Simulation summary

Ta₂WSeS₅ in Cm, No. 8 was studied in r²SCAN+rVV10, where its principal component of the electric field gradient at the selenium site equals 7.81 ×10²¹ V/m² and its Se quadrupolar asymmetry parameter ηQ equals 0.94.